Task: estimate the DD-RSH-CAM result for phosphorus at the magnesium position (P_Mg) in ordered Mg0.125Zn0.875Se (F-43m) (ordered alloy).
Answer: shortest P–Se separation, defect charge 0 2.46 Å, P off-site displacement, q = 0 0.92 Å, shortest P–Zn separation, defect charge -1 2.43 Å and P off-site displacement, q = -1 0.85 Å